First-principles data

1. LaZrSb3 (Pbcm): r2SCAN+rVV10 volume per atom 28.2 Å³ per atom
2. BaSiO3 (C2/c): r²SCAN volume per atom 17.1 Å³ per atom